DFT results

Compound; Space group; System; Functional; Remark; Result
MgO; -; Zn migration by the interstitial mechanism, rock-salt, charge 0; hybrid DFT (HSE06); this method missed its lab check; energy barrier for migration in three dimensions 0.87 eV
Ta3I7; Cmce; -; hybrid DFT (HSE06); -; theoretical energy band gap of an isolated layer 1.37 eV
Ca6GaN5; P63/mcm; carbon incorporated on the nitrogen sublattice (C_{N}), site 6g at 0.7 0 0.25; hybrid DFT (HSE06); -; "(+/0) level relative to the valence band maximum 0.38 eV; (+/0) level's depth below the conduction band minimum 1.25 eV; (0/-) level relative to the valence band maximum 1.43 eV; (0/-) level's depth below the conduction band minimum 0.20 eV"
Ba4Nb1.5Ta0.5O9; P63/m; random alloy; DFT (r2SCAN); -; "ΔH_mix -0.1 meV atom⁻¹; regular-solution interaction parameter -0.005 eV per shared site; theoretical density 5.77 g/cm3; deviation from Vegard's law, (V − V_Vegard)/V_Vegard 0.0 %"
luzonite-type In0.25Ga0.75P; -; phosphorus on the gallium site (P_{Ga}); hybrid DFT (HSE06); -; "(2+/+) level relative to the valence band maximum 1.09 eV; (2+/+) level's depth below the conduction band minimum 0.96 eV; (+/0) level relative to the valence band maximum 1.21 eV; (+/0) level's depth below the conduction band minimum 0.84 eV; (0/-) level relative to the valence band maximum 1.81 eV; (0/-) level's depth below the conduction band minimum 0.24 eV"
SrSnO3; Imma; chlorine incorporated on the oxygen sublattice (Cl_{O}), site 8g at 0.25 0.04 0.25; r2SCAN with HSE06 band edges; "further charges may be stable; The perfect crystal gains by a distortion that a defect or a carrier set off in another calculation, so it is probably unstable at 0 K, and these numbers are for the undistorted form"; "(+/0) level relative to the valence band maximum 3.45 eV; (+/0) level's depth below the conduction band minimum 0.02 eV"
Ca2VO4(111) surface; Pbam; terminated by 2 O, with CaO beneath; r2SCAN+U; -; m_loc of the uppermost V sites 0.72 μB
ferroelectric BaAl2O4; -; nitrogen incorporated on the oxygen sublattice (N_{O}), site 6c at 0.18 0.68 0.74; r2SCAN with HSE06 band edges; further charges may be stable; "no. of unpaired electrons for defect charge +3 0.00; no. of unpaired electrons for defect charge +2 1; no. of unpaired electrons for defect charge 0 1; no. of unpaired electrons for defect charge -1 0.00"
CrSn3Se6(01-12) surface; R3; Se-terminated, with Se and Sn beneath; r2SCAN+rVV10; -; "average surface energy 0.38 J m-2; mean tensile surface stress averaged over in-plane directions 0.3 N/m"
LuRu3O9(010) surface; P21/m; terminated by 0.5 O (out of LuO3), with 2 O beneath, from the bulk band edges; DFT (r2SCAN); -; E_vac − E_VBM 6.2 eV
ZnInGaO4; R3m; bismuth incorporated on the gallium sublattice (Bi_{Ga}); r2SCAN with HSE06 band edges; further charges may be stable; PL FWHM (300 K, hole capture, initial charge 0) 0.55 eV
Be2Sn2As3P(001) surface; C2; terminated by a half layer of As, with Sn beneath; DFT (r2SCAN); -; Δz of surface As (positive away from the slab center) -0.30 Å
CdBeTe2; I-42d; interstitial H, in the growth that favours it most; r2SCAN+rVV10 with HSE06 band edges; -; "formation energy at the VBM for charge state +1 1.18 eV; formation energy at the VBM for charge state 0 2.80 eV; formation energy at the VBM for charge state -1 3.02 eV"
Ti6ZnBi; Pm-3; (111) surface, ending in 3 Ti over Bi; DFT (r2SCAN); -; work function φ 3.6 eV
β-V4As3(001) surface; -; As-terminated, with V and As beneath and, on the other side, V-terminated, with As beneath; DFT (r2SCAN); -; "average surface energy 1.44 J m-2; mean tensile surface stress averaged over in-plane directions 0.5 N/m"
AgZn2AlTe4; I-42m; magnesium incorporated on the aluminum sublattice (Mg_{Al}), in the growth that favours it most; r2SCAN+rVV10 with HSE06 band edges; -; "formation energy at the VBM for charge state 0 1.09 eV; formation energy at the VBM for charge state -1 1.15 eV"
Tb3InS6; Pnnm; (010) surface, ending in half a plane of In over S, from the bulk band edges; DFT (r2SCAN); 4f levels left out; E_vac − E_VBM 6.4 eV
TbRuB2(001) surface; Pnma; Ru-terminated, with Tb beneath; DFT (r2SCAN); -; surface energy γ 2.5 J m-2
ZnSc2S4; Fd-3m; vanadium incorporated on the zinc sublattice; r2SCAN with HSE06 band edges; further charges may be stable; "no. of unpaired electrons for defect charge +3 0.00; no. of unpaired electrons for defect charge +2 1; no. of unpaired electrons for defect charge +1 2; no. of unpaired electrons for defect charge 0 3"
K2Na2IrO4(010) surface; P21/c; terminated by 2 O, with 2 Na beneath; DFT (r2SCAN); -; theoretical forbidden gap width at the crystal surface 0.46 eV
C15 ScAl2(110) surface; -; Al-terminated, with ScAl beneath; DFT (r2SCAN); -; work function φ 4.4 eV
La5Si3; I4/mcm; (112) surface, ending in half a plane of La over La; DFT (r2SCAN); -; Δz of surface La (positive away from the slab center) -0.28 Å
MgHg2CdTe4; I-42m; interstitial hydrogen (H_{i}); r2SCAN+rVV10 with HSE06 band edges; further charges may be stable; "(+/-) level relative to the valence band maximum 1.03 eV; (+/-) level's depth below the conduction band minimum 0.08 eV"
Cr3SnN; P-4m2; (110) surface, ending in CrSnN over 2 Cr; DFT (r2SCAN); -; work function φ 4.5 eV